First-principles data

Q: What does HISS give for Li on Hf's site in monoclinic HfO2 (space group P21/c) (net spin 0 μB at charge -1 and 1 μB at charge -2, in a metastable form at charge -2) (remark: one charge is never the lowest (negative U))?
A: The ΔQ (-1/-2) is 6.80 amu^½ Å and the maximum atomic displacement between charge states -1 and -2 is 0.83 Å.